Crystal & Space group & System & Theory & Result \\
\hline
Ag2Pb3Se4 & R-3m & temperature: 300 & PET-MAD, anharmonic (SCPH), on a structure that the potential relaxed and DFT didn't & static ω_min in the supercell (SCPH, ML potential, T = 300 K) 14 1/cm; static frequency of the softest cell-doubling mode at 300 K (SCPH, machine-learned potential) 14 1/cm; anharmonicity measure σ including zero-point motion at 300 K from SCPH with a machine-learned potential 0.45; vibrational free energy at 300 K from SCPH with a machine-learned potential -84.3 meV atom⁻¹; onset temperature of phonon stability (SCPH, ML potential) 0.0 K; anharmonicity score at 300 K for classical nuclei from SCPH with an ML potential 0.45 \\
CaSn & Cmcm & temperature: 300 & PET-MAD, anharmonic (SCPH), on a structure that the potential relaxed and DFT didn't & static ω_min in the supercell (SCPH, ML potential, T = 300 K) 24 1/cm; static frequency of the softest cell-doubling mode at 300 K (SCPH, machine-learned potential) 34 1/cm; anharmonicity measure σ including zero-point motion at 300 K from SCPH with a machine-learned potential 0.21; vibrational free energy at 300 K from SCPH with a machine-learned potential -44.0 meV atom⁻¹; onset temperature of phonon stability (SCPH, ML potential) 0.0 K; anharmonicity score at 300 K for classical nuclei from SCPH with an ML potential 0.21 \\
H2 Na1 Pd2 & P-3m1 & temperature: 300 & PET-MAD, anharmonic (SCPH) (on a structure that the potential relaxed and DFT didn't) & static ω_min in the supercell (SCPH, ML potential, T = 300 K) 33 1/cm; static frequency of the softest cell-doubling mode at 300 K (SCPH, machine-learned potential) 33 1/cm; lattice anharmonicity σ from SCPH calculations at 300 K with a machine-learned force field 0.53; vibrational free energy at 300 K from SCPH with a machine-learned potential 34.6 meV atom⁻¹; onset temperature of phonon stability (SCPH, ML potential) 0.0 K \\
Al1 Pt2 Y1 & P6_3/mmc & temperature: 300 & PET-MAD, anharmonic (SCPH), on a structure that the potential relaxed and DFT didn't & static ω_min in the supercell (SCPH, ML potential, T = 300 K) 38 1/cm; static frequency of the softest cell-doubling mode at 300 K (SCPH, machine-learned potential) 38 1/cm; anharmonicity measure σ including zero-point motion at 300 K from SCPH with a machine-learned potential 0.21; vibrational free energy at 300 K from SCPH with a machine-learned potential -33.1 meV atom⁻¹; onset temperature of phonon stability (SCPH, ML potential) 0.0 K; anharmonicity score at 300 K for classical nuclei from SCPH with an ML potential 0.20 \\